dissociative attachment process e + SnFI<sub>3</sub> → I⁻ + SnFI<sub>2</sub> in the gas phase by B2GP-PLYP-D3(BJ)//ωB97X-D3(BJ) (remark: not checked against measurements) -> 0 K thermochemical threshold energy -0.57 eV